With r²SCAN, we obtain for Pt3Tl2SeS (R3m) (remark: doubtful: it relaxed to a cell whose proportions differ from the given one's by over 8%) a stiffness matrix element C33 of 15.29 GPa, a stiffness matrix element C44 of 18.89 GPa, a Voigt-Reuss-Hill Poisson ratio ν_VRH of 0.370, an isotropic aggregate VP of 1.938 km/s, a transverse wave speed cT in a polycrystalline solid of 0.879 km/s and an elastic Debye temperature θD of 105.1 K.
Calculations on CsCuO (I4/mmm) with GGA-PBEsol yield a stiffness matrix element C33 of 51.41 GPa, a stiffness matrix element C44 of 4.48 GPa, a Voigt-Reuss-Hill Poisson ratio ν_VRH of 0.350, an isotropic aggregate VP of 2.811 km/s, a transverse wave speed cT in a polycrystalline solid of 1.352 km/s and an elastic Debye temperature θD of 157.6 K.
Calculations on Pt4Cd3Al (I4/mmm) (in the Pt4Zn3Al lattice) with r²SCAN yield a stiffness matrix element C33 of 417.1 GPa, a stiffness matrix element C44 of 143.7 GPa, a Voigt-Reuss-Hill Poisson ratio ν_VRH of 0.363, an isotropic aggregate VP of 5.310 km/s, a transverse wave speed cT in a polycrystalline solid of 2.461 km/s and an elastic Debye temperature θD of 340.9 K.
Calculations on V8Ni (I4/mmm) with GGA-PBEsol yield a stiffness matrix element C33 of 307.2 GPa, a stiffness matrix element C44 of 49.83 GPa, a Voigt-Reuss-Hill Poisson ratio ν_VRH of 0.362, an isotropic aggregate VP of 6.487 km/s, a transverse wave speed cT in a polycrystalline solid of 3.018 km/s and an elastic Debye temperature θD of 434.8 K.
Calculations on Au2AlGaO4 (R-3m) (in the Ag2AlGaO4 lattice) with GAM yield a stiffness matrix element C33 of 350.4 GPa, a stiffness matrix element C44 of 33.04 GPa, a Voigt-Reuss-Hill Poisson ratio ν_VRH of 0.311, an isotropic aggregate VP of 4.870 km/s, a transverse wave speed cT in a polycrystalline solid of 2.549 km/s and an elastic Debye temperature θD of 366.8 K.
With GGA-PBEsol, we obtain for RbLiZnS2 (I-4m2) a stiffness matrix element C33 of 51.87 GPa, a stiffness matrix element C44 of 15.36 GPa, a Voigt-Reuss-Hill Poisson ratio ν_VRH of 0.238, an isotropic aggregate VP of 4.189 km/s, a transverse wave speed cT in a polycrystalline solid of 2.455 km/s and an elastic Debye temperature θD of 294.0 K.
With HSE, we obtain for Hf5Ru3 (P4/mmm) (in the Ti5Ru3 lattice) a stiffness matrix element C33 of 500.6 GPa, a stiffness matrix element C44 of 166.8 GPa, a Voigt-Reuss-Hill Poisson ratio ν_VRH of 0.303, an isotropic aggregate VP of 5.775 km/s, a transverse wave speed cT in a polycrystalline solid of 3.071 km/s and an elastic Debye temperature θD of 416.1 K.
With GGA-PBEsol, we obtain for TaMo2C2 (R-3m) a stiffness matrix element C33 of 508.5 GPa, a stiffness matrix element C44 of 86.30 GPa, a Voigt-Reuss-Hill Poisson ratio ν_VRH of 0.312, an isotropic aggregate VP of 6.541 km/s, a transverse wave speed cT in a polycrystalline solid of 3.418 km/s and an elastic Debye temperature θD of 500.8 K.
With GGA-PBEsol, we obtain for ZrPt5Cu2 (I4/mmm) a stiffness matrix element C33 of 274.9 GPa, a stiffness matrix element C44 of 127.0 GPa, a Voigt-Reuss-Hill Poisson ratio ν_VRH of 0.333, an isotropic aggregate VP of 4.563 km/s, a transverse wave speed cT in a polycrystalline solid of 2.285 km/s and an elastic Debye temperature θD of 312.2 K.
With BEEF-vdW, we obtain for LaY2O4I (P4/mmm) a stiffness matrix element C33 of 70.76 GPa, a stiffness matrix element C44 of 0.50 GPa and a Voigt-Reuss-Hill Poisson ratio ν_VRH of 0.363.
Calculations on YSc2SiC (P4/mmm) with GGA-PBEsol yield a stiffness matrix element C33 of 237.9 GPa, a stiffness matrix element C44 of 62.46 GPa, a Voigt-Reuss-Hill Poisson ratio ν_VRH of 0.193, an isotropic aggregate VP of 7.368 km/s, a transverse wave speed cT in a polycrystalline solid of 4.543 km/s and an elastic Debye temperature θD of 565.4 K.
Calculations on HgB2C8N8 (P-3m1) with rev-vdW-DF2 yield a stiffness matrix element C33 of 28.39 GPa, a stiffness matrix element C44 of 4.97 GPa and a Voigt-Reuss-Hill Poisson ratio ν_VRH of 0.355.
With r²SCAN, we obtain for Al2SbBi (P-4m2) a stiffness matrix element C33 of 77.54 GPa, a stiffness matrix element C44 of 37.38 GPa, a Voigt-Reuss-Hill Poisson ratio ν_VRH of 0.256, an isotropic aggregate VP of 4.155 km/s, a transverse wave speed cT in a polycrystalline solid of 2.381 km/s and an elastic Debye temperature θD of 251.2 K.
Calculations on SiSb (R3m) with LDA yield a stiffness matrix element C33 of 27.76 GPa, a stiffness matrix element C44 of 15.79 GPa and a Voigt-Reuss-Hill Poisson ratio ν_VRH of 0.222.
With r²SCAN, we obtain for Ti3Co4Ag (R-3m) (on the lattice of Ti3Co4Cu) a stiffness matrix element C33 of 358.3 GPa, a stiffness matrix element C44 of 54.42 GPa, a Voigt-Reuss-Hill Poisson ratio ν_VRH of 0.382, an isotropic aggregate VP of 6.255 km/s, a transverse wave speed cT in a polycrystalline solid of 2.736 km/s and an elastic Debye temperature θD of 400.0 K.
With GGA-PBEsol, we obtain for MgTiZn (P4/nmm) a stiffness matrix element C33 of 106.7 GPa, a stiffness matrix element C44 of 60.76 GPa, a Voigt-Reuss-Hill Poisson ratio ν_VRH of 0.245, an isotropic aggregate VP of 5.358 km/s, a transverse wave speed cT in a polycrystalline solid of 3.115 km/s and an elastic Debye temperature θD of 398.3 K.